First-principles data

Hafnium substituting for copper in cubic Pt7Cu (No. 225) (substituted fraction x = 1/4) was studied in vdW-DF3-opt2 (remark: doubtful), where its density of electronic states g(E) within roughly 0.4 eV on either side of the Fermi level equals 1.085 states/eV per atom.

Within DFT (LDA), manganese substituting for silicon in fluorite-type NiSi2 (substituted fraction x = 1/16) (remark: doubtful: it includes the strain energy of another functional's geometry) is found to have a substitution energy of 0.25 eV.

Zr12C6As2PSe3 (P-62m) was studied in SevenNet-0 (machine-learned potential), where its bulk modulus equals 148 GPa.

Within vdW-DF2, a nanosheet of monoclinic In2Ga2Se3Te (No. 6) (2-layer) is found to have an E_vac − E_CBM of 5.35 eV.

Within MS-PBEl, the (110) surface of Ge2Si3 (C2/c) (14.0 Å film, hydrogen-capped) is found to have an E_vac − E_CBM of 3.43 eV.

A neutral missing selenium atom (next to 2 Ba, 1 Ca and 3 Sr) in monoclinic BaSr2CaSe4 (No. 10) (32-atom cell, μi = μi(pure element)) was studied in GAM (remark: doubtful: it includes the strain energy of another functional's geometry), where its E_form equals 3.85 eV.

Chlorine substituting for bromine in a sheet of ZrS2Br2 (doped with 25% chlorine) was studied in TASK (remark: doubtful: the result may have an error that comes from the set-up or the analysis), where its E_vac − E_CBM equals 4.25 eV.

Within r2SCAN+SOC, Ag3Cu (R-3m) (remark: doubtful: it includes the strain energy of another functional's geometry) is found to have a heat of formation of 0.08 eV atom⁻¹.